{"compound": "V_O with H and F added, near the amorphous Al2O3/amorphous InGaZnO4 interface", "system": "within non-crystalline InGaZnO4, 6.4 Å from interface no. 1", "method": "HISS", "remark": "one site in one model; the defect moves or rebonds away from this site; a lower structure may be missing; not checked against measurements", "passivation energy E_pass with H2 and F2 molecules as atom reservoirs, negative for exothermic, at mid-gap E_F of amorphous InGaZnO4 [eV]": -4.13, "passivation reaction energy (negative if exothermic) from HF (Fermi level at mid-gap of amorphous InGaZnO4) [eV]": -1.08}
{"compound": "V_O with H and F added, near the amorphous Al2O3/amorphous InGaZn4O7 interface", "system": "within non-crystalline Al2O3, 0.2 Å from interface no. 1", "method": "r2SCAN meta-GGA", "remark": "one site in one model; a nearby site is lower; a lower state of another sort isn't counted; a lower structure may be missing; not checked against measurements", "passivation energy E_pass with H2 and F2 molecules as atom reservoirs, negative for exothermic, at mid-gap E_F of amorphous InGaZn4O7 [eV]": -4.82, "passivation reaction energy (negative if exothermic) from HF (Fermi level at mid-gap of amorphous InGaZn4O7) [eV]": -2.01}
{"compound": "oxygen vacancy with added hydrogen and fluorine near the interface between amorphous SiO2 and amorphous InGaZnO4 (model 2)", "system": "within non-crystalline InGaZnO4, 2.3 Å from interface no. 1", "method": "HSE06 hybrid DFT", "remark": "one site in one model; the defect moves or rebonds away from this site; an unsure charge correction; a lower structure may be missing; not checked against measurements", "passivation energy E_pass with H2 and F2 molecules as atom reservoirs, negative for exothermic, at mid-gap E_F of amorphous InGaZnO4 [eV]": -3.06, "passivation reaction energy (negative if exothermic) from HF (Fermi level at mid-gap of amorphous InGaZnO4) [eV]": -0.16}